Calculated properties

Calculations on La₃CuO₆ (space group P2/m, #10) with r²SCAN with spin–orbit coupling yield a magnitude of the valence-band spin splitting of 0.00 meV, a VB spin-splitting coefficient α of 0.00 eV Å, a conduction-band spin splitting of 0.00 meV and a spin-splitting coefficient α_CB of 0.00 eV Å.